First-principles data

Calculations on an In atom (bonded to 5 O; 3.97 Å from the defect) at an O vacancy (charge +2; the missing O was bonded to 2 Ga and 1 Zn; nearest metals Zn at 2.3 Å, Ga at 2.5 Å, Ga at 2.7 Å, In at 3.3 Å and Ga at 3.8 Å) in amorphous InGaZnO4 of low density (5.24 g/cm³) with r2SCAN meta-GGA (remark: such values missed their lab check, which had only other elements; a learned potential made the glass; includes a lasting rearrangement of the glass) yield a quadrupole coupling C_Q of ¹¹⁵In of 159 MHz and a field-gradient asymmetry η of 0.42.
With PBE0-D3(BJ)//ωB97X-D3(BJ), we obtain for the gas-phase dissociative electron attachment e⁻ + SnH3(SiMe3) → SnH2(SiMe3)⁻ + H (remark: not checked against measurements) a thermochemical threshold energy at 0 K of 1.21 eV.
With r2SCAN-D4/SMD//B3LYP-D4, we obtain for the splitting of the B–O bond of B(OH)2-OSi(OH)3 (a molecular model of borosilicate glass) on reaction with HCl in water (associative reaction path, 1 M etchant as a preformed complex, 3 added explicit waters) (remark: this method missed its lab check) a Gibbs energy of the reactant complex relative to the separated reactants (25 °C) of 3.7 kJ/mol, a Gibbs energy of the first transition state relative to the separated reactants (B-Cl forms, 25 °C) of 74.8 kJ/mol, a Gibbs energy of the first intermediate relative to the separated reactants (adduct, 25 °C) of 60.6 kJ/mol, a Gibbs energy of the second intermediate relative to the separated reactants (adduct, 25 °C) of 80.6 kJ/mol, a Gibbs energy of the third transition state relative to the separated reactants (B-O breaks, 25 °C) of 95.4 kJ/mol and a Gibbs energy of the product complex relative to the separated reactants (25 °C) of 66.1 kJ/mol.
With PBEsol + Boltzmann transport with a constant mean free path, we obtain for orthorhombic Ca2Pt2Cd [Immm] (r²SCAN geometry, a < b < c setting) (remark: not checked against measurements) a transverse orbital magnetoresistance Δρ/ρ (averaged over three axes, with field times mean free path at 100 T nm) of 0.84 %, a transverse orbital magnetoresistance Δρ/ρ (averaged over three axes, with field times mean free path at 1000 T nm) of 26 %, a longitudinal orbital magnetoresistance Δρ/ρ (averaged over three axes, with field times mean free path at 100 T nm) of 0.35 % and a longitudinal orbital magnetoresistance Δρ/ρ (averaged over three axes, with field times mean free path at 1000 T nm) of 8.5 %.
With r2SCAN with spin–orbit coupling, we obtain for hexagonal Lu6MoSb2 [P-62m] (cell and coordinates from the r²SCAN meta-GGA) (remark: without dispersion, so weakly bound layers or chains may lie too far apart) a product ρλ of resistivity and mean free path (constant mean free path, along a) of 83.5 ×10⁻¹⁶ Ω m², a product ρλ of resistivity and mean free path (constant mean free path, along c) of 185 ×10⁻¹⁶ Ω m² and a product ρλ of resistivity and mean free path (constant mean free path, from the conductivity's mean over directions) of 102 ×10⁻¹⁶ Ω m².
With HISS, we obtain for amorphous gallium zinc oxide (1:1 Ga:Zn) with one O replaced by Cl (in place of an O atom that had two Ga neighbors at 1.83 and 1.84 Å and one Zn neighbor at 1.98 Å) (remark: a learned potential made the glass; not checked against measurements; one site in one model; the ion has left its site, so it's more like an interstitial near a neutral vacancy) a transition level below conduction band (+1/-1) of 0.41 eV.
Calculations on an N atom (in C5H15N2Si; bonded to 2 C and Si, and to W of the surface) of reacted SiMe2(NMe2)2 (split into C5H15N2Si (on W) and CH3 (on W)) on clean W(110) (0.88 nm⁻² coverage) with r2SCAN+rVV10 (remark: other products may be lower) yield a shortest bond length N-C of 1.47 Å, a longest bond length N-C of 1.48 Å, a bond length N-Si of 1.87 Å, a bond length N-W (to the surface) of 2.26 Å and a height above the adsorbate-free surface's top heavy atom of 2.4 Å.
Calculations on one impact of a neutral 25 eV Ar atom on fluorinated m-HfO2(-111) (18.3 F/nm²) (incident along the normal, aimed at a point 0.1 Å from the highest atom, which is F, on a line that passes 0.08 Å from F 1.8 Å above the top and 0.69 Å from Hf at the top, slab at 0 K, at the moment of the greatest force on the projectile) with PBEsol on r2SCAN geometries (remark: not checked against measurements; one trajectory, not a mean) yield a potential energy (relative to the slab at rest and the projectile far away) of 11.57 eV.
Calculations on the reaction Mo(CH2CHCH2)Cp(CO)2* → MoCp(CO)2* + CH2CHCH2* on Mo(321) with RPBE//rev-vdW-DF2 (remark: this method puts whole depositions too far uphill) yield a reaction energy (each species adsorbed separately) of -1.69 eV.
With harmonic transition-state theory on optB88-vdW//rev-vdW-DF2, we obtain for the reaction Ni(tmeda)Cl* → Ni(tmeda)* + Cl* on Ni-terminated δ-Ni2Si(100) (axes b < a < c) (tmeda: tetramethylethylenediamine) (remark: the same calculation in rev-vdW-DF2 missed its lab check on barriers) a log10 of the forward rate constant in s⁻¹ (200 °C) of 12.7, a log10 of the forward rate constant in s⁻¹ (300 °C) of 12.6, a log10 of the forward rate constant in s⁻¹ (400 °C) of 12.6 and a log10 of the backward rate constant in s⁻¹ (300 °C, per site at unit coverages) of 8.7.
With ωB97M-V//r2SCAN+rVV10, we obtain for the reaction Mo(MeCp)(CO)2(NO) → Mo(MeCp)(CO)(NO)* + CO (Mo(MeCp)(CO)2(NO) = dicarbonyl(methylcyclopentadienyl)(nitrosyl)molybdenum) on Si(100)-(2×1), with one H on each dimer atom (1.18 nm² cell) (remark: not checked against measurements) a reaction energy (from the separated reactants to the adsorbed products) of -0.13 eV, a reaction energy (from the separated reactants to the separated products) of 0.01 eV and a desorption energy of the gaseous product of 0.14 eV.
Calculations on O-deficient site (V_O) with added H close to the a-Al2O3/a-InGaZnO4 interface (at a depth of 2.0 Å in amorphous Al2O3 from interface 2) with TASK (remark: one site in one model; the passivant doesn't stay bonded at the defect; a nearby site is lower; a lower state of another sort isn't counted; includes a wider rearrangement of the stack; the same calculation in HSE06 missed its lab check) yield a transition level above valence band of amorphous InGaZnO4 (+3/+1) of 2.14 eV.
Calculations on a surface Ru atom (bonded to 9 Ru, and to C of the adsorbate; level with the adsorbate-free surface's top heavy atom; one of 4 alike) beside reacted Pt(MeCp)Me3 (split into C2H6Pt (on Ru), C6H7 (on Ru) and CH3 (on Ru)) on clean Ru(0001) (0.99 nm⁻² coverage) with r2SCAN ΔSCF on r2SCAN+rVV10 geometries (remark: its lab check passed, but had no case like this; other products may be lower) yield a core-level Ru 3d5/2 binding energy (from the Fermi level, calibrated to one measured line) of 279.71 eV, a core-level Ru 3d5/2 binding-energy shift (relative to the substrate's own line) of -0.28 eV, an initial-state part of the Ru 3d5/2 shift (relative to the substrate's own line) of -0.23 eV and a final-state (screening) part of the Ru 3d5/2 shift (relative to the substrate's own line) of -0.05 eV.
With HSE06 hybrid DFT, we obtain for amorphous gallium zinc oxide (1:2 Ga:Zn) with one O replaced by N (on O site, pre-defect bond distances 1.89 Å to Ga and 1.96/2.01/2.02 Å to Zn) (remark: a learned potential made the glass; not checked against measurements, and a related check on crystals missed; a single hole may be bound too weakly; one site in one model) an effective correlation energy U of -0.22 eV.
Calculations on an O atom (bonded to 1 In and 2 Ga; 2.92 Å from the defect) at an O vacancy (charge 0; the missing O was bonded to 1 In and 2 Ga; nearest metals Ga at 1.5 Å, Ga at 1.5 Å, In at 2.3 Å, Ga at 2.7 Å and Ga at 3.5 Å) in a-InGaZnO (In:Ga:Zn = 2:3:1) with LAK on r2SCAN geometries (remark: such values missed their lab check; a learned potential made the glass) yield a quadrupole coupling C_Q of ¹⁷O of 5.21 MHz.
With transition-state theory on optB88-vdW//r2SCAN+rVV10 (no better than guessing on published processes), we obtain for the initial uptake of tricarbonyl(2,3-dimethylbutadiene)ruthenium after the inhibitor bis(dimethylamino)dimethylsilane (100 Pa; a layer with a one-molecule gap in each cell wherever it stays) on clean Ru(0001) vs. amorphous SiO2 with 4.1 OH/nm² (gas-phase precursor at a pressure of 10 Pa) (remark: r2SCAN+rVV10 missed its lab check on sticking probabilities; first steps on ideal surfaces, not a film's selectivity; one patch of a glass that a learned potential made; the slab has a lower form; this approach missed its lab check on selectivity; uptake on Ru(0001) may be too high; uptake on SiO2 may be too high) a log10 of the uptake rate on Ru(0001) over that on SiO2 (150 °C) of 21.2, a log10 of the uptake rate on Ru(0001) over that on SiO2 (250 °C) of 18.6 and a log10 of the uptake rate on Ru(0001) over that on SiO2 (350 °C) of 16.8.